Compound & Functional & Result \\
\hline
rhombohedral MoS2(0001) grown on Bi2Te3(0001) & r2SCAN+rVV10 & separation work 0.26 J/m^2; minimum atom–atom distance between film and substrate 3.47 angstrom; potential step due to the interface dipole 0.20 eV \\
Ti2GaN(0001) grown on TmTl(111) & r2SCAN+rVV10 & separation work 2.92 J/m^2; minimum atom–atom distance between film and substrate 2.90 angstrom; contact potential across the interface 0.64 eV \\